amorphous C92H8 at 2.857 g/cm³ | r2SCAN+rVV10 (remark: a learned potential made the glass) | tensile modulus: 565.290 GPa | mean number of nearest neighbours: 3.603 | average distance between bonded atoms: 1.518 angstrom | formation energy per atom: 0.561 eV/atom | pressure: 7.114 GPa
a-B67Si33 (2.171 g/cm3) | r2SCAN+rVV10 (remark: a learned potential made the glass) | tensile modulus: 161.005 GPa | mean number of nearest neighbours: 5.133 | average distance between bonded atoms: 1.952 angstrom | formation energy per atom: 0.308 eV/atom | pressure: -4.666 GPa
amorphous Si65H14N11O10 at 2.040 g/cm³ | r2SCAN+rVV10 (remark: a learned potential made the glass) | tensile modulus: 80.325 GPa | average distance between bonded atoms: 2.148 angstrom | formation energy per atom: -0.410 eV/atom | pressure: -1.970 GPa
a-Si0.12B0.64C0.08H0.16 (2.343 g/cm3) | r2SCAN+rVV10 (remark: a learned potential made the glass) | tensile modulus: 248.502 GPa | mean number of nearest neighbours: 5.363 | average distance between bonded atoms: 1.824 angstrom | formation energy per atom: 0.217 eV/atom | pressure: 3.702 GPa
a-B0.68H0.32 (1.877 g/cm3) | r2SCAN+rVV10 (remark: a learned potential made the glass) | tensile modulus: 181.538 GPa | mean number of nearest neighbours: 6.149 | average distance between bonded atoms: 1.777 angstrom | formation energy per atom: 0.086 eV/atom | pressure: 7.625 GPa
a-C28N9Si63 (2.342 g/cm3) | r2SCAN+rVV10 (remark: a learned potential made the glass) | tensile modulus: 152.968 GPa | average distance between bonded atoms: 2.035 angstrom | formation energy per atom: 0.115 eV/atom | pressure: -7.011 GPa
a-B0.63C0.07N0.12H0.18 (1.759 g/cm3) | r2SCAN+rVV10 (remark: a learned potential made the glass) | tensile modulus: 160.149 GPa | mean number of nearest neighbours: 4.739 | average distance between bonded atoms: 1.701 angstrom | formation energy per atom: -0.143 eV/atom | pressure: -1.344 GPa
a-C0.8Si0.2 (3.101 g/cm3) | r2SCAN+rVV10 (remark: a learned potential made the glass) | tensile modulus: 427.376 GPa | mean number of nearest neighbours: 3.757 | average distance between bonded atoms: 1.680 angstrom | formation energy per atom: 0.595 eV/atom | pressure: 11.483 GPa
a-B0.6C0.14N0.08H0.18 (1.770 g/cm3) | r2SCAN+rVV10 (remark: a learned potential made the glass) | tensile modulus: 144.792 GPa | mean number of nearest neighbours: 4.571 | average distance between bonded atoms: 1.695 angstrom | formation energy per atom: 0.025 eV/atom | pressure: -1.810 GPa
amorphous Si61H39 at 1.882 g/cm³ | r2SCAN+rVV10 (remark: a learned potential made the glass) | tensile modulus: 60.047 GPa | mean number of nearest neighbours: 3.980 | average distance between bonded atoms: 2.347 angstrom | formation energy per atom: 0.189 eV/atom | pressure: 0.766 GPa
amorphous Si59N41 at 2.426 g/cm³ | r2SCAN+rVV10 (remark: a learned potential made the glass) | tensile modulus: 157.853 GPa | mean number of nearest neighbours: 3.520 | average distance between bonded atoms: 1.959 angstrom | formation energy per atom: -0.600 eV/atom | pressure: -6.242 GPa
a-C23N34Si43 (2.397 g/cm3) | r2SCAN+rVV10 (remark: a learned potential made the glass) | tensile modulus: 180.529 GPa | average distance between bonded atoms: 1.814 angstrom | formation energy per atom: -0.342 eV/atom | pressure: -7.669 GPa
a-N52Si48 (2.539 g/cm3) | r2SCAN+rVV10 (remark: a learned potential made the glass) | tensile modulus: 183.357 GPa | average distance between bonded atoms: 1.813 angstrom | formation energy per atom: -0.859 eV/atom | pressure: -6.007 GPa
a-Si0.49C0.14N0.2H0.17 (2.000 g/cm3) | r2SCAN+rVV10 (remark: a learned potential made the glass) | tensile modulus: 95.519 GPa | average distance between bonded atoms: 1.944 angstrom | formation energy per atom: -0.204 eV/atom | pressure: -3.736 GPa
a-Si0.5N0.38H0.12 (2.346 g/cm3) | r2SCAN+rVV10 (remark: a learned potential made the glass) | tensile modulus: 133.369 GPa | average distance between bonded atoms: 1.905 angstrom | formation energy per atom: -0.599 eV/atom | pressure: -2.077 GPa
a-Si0.63C0.1H0.27 (2.323 g/cm3) | r2SCAN+rVV10 (remark: a learned potential made the glass) | tensile modulus: 108.823 GPa | mean number of nearest neighbours: 4.026 | average distance between bonded atoms: 2.260 angstrom | formation energy per atom: 0.198 eV/atom | pressure: 5.249 GPa